[r2SCAN] Hf5Te4 (I4/m, no. 87): E_f = -0.72 eV per atom
[r2SCAN+rVV10] P6/mmm NbB2(0001)/Fm-3m TiC(100) interface, fit 2: ideal work of separation (W_sep) = 4.32 J/m², minimum interfacial distance = 2.21 Å, ΔΦ (film relative to the substrate) = 0.0428 eV
[r2SCAN+rVV10] P6_3mc BeO(11-20)/I-42d CuGaS2(101) interface: ideal work of separation (W_sep) = 0.336 J/m², minimum interfacial distance = 2.08 Å, interface dipole barrier = -0.498 eV
[HSE06 + SOC] GaAs/In0.4375Ga0.5625As on GaAs(001): conduction band step from the first layer to the second layer = -0.357 eV, valence band step from the second layer to the first layer = -0.163 eV, computed Eg(first layer) = 1.30 eV, computed Eg(second layer) = 0.784 eV
[r2SCAN+rVV10] P63/mmc Ru(10-10) on Fm-3m TiN(100): ideal work of separation (W_sep) = 3.06 J/m², minimum interfacial distance = 2.10 Å, ΔΦ (film relative to the substrate) = 1.95 eV
[r2SCAN+rVV10 with HSE06 band edges] W(111)–α-In2Se3 monolayer (octahedral In down) interface (remark: the sheet didn't stay whole; this method failed a lab check: a barrier's change between two contacts, against spectra): electron Schottky barrier = -0.233 eV, hole Schottky barrier = 1.77 eV
[r2SCAN] Hf4GaC2 (Cmcm, no. 63): volumetric mass density = 12.19 g/cc, E_compound − E_competing phases = 35 meV atom⁻¹, atomization energy per atom = 7.05 eV per atom, total DOS at the Fermi energy = 0.41 per eV per atom
[r2SCAN+rVV10] P-3m1 MgAl2C2(0001)/P4mm BaTiO3(100) interface: ideal work of separation (W_sep) = 2.05 J/m², minimum interfacial distance = 1.84 Å, interface dipole barrier = -0.499 eV
[HSE06 + SOC] Si1−xGex (x = 0.8125)/Si1−xSnx (x = 0.125) heterojunction grown on Ge(001): conduction band step from the first layer to the second layer = -0.475 eV, valence band step from the second layer to the first layer = 0.285 eV, computed Eg(first layer) = 0.824 eV
[r2SCAN+rVV10] Al2SbAs(110) surface (I-42d, no. 122): E_surf = 0.84 J/m²
[r2SCAN+rVV10] Fm-3m ScSb(100) on P63/mmc LaSeF(10-10) (remark: this method failed a lab check: work of separation): ideal work of separation (W_sep) = 0.876 J/m²
[r2SCAN+rVV10 with HSE06 band edges] P6_3/mmc MoSe2(0001)/Cmcm Ta3N5(110) interface: valence band step from the substrate to the film = 0.420 eV, conduction band step from the substrate to the film = -0.414 eV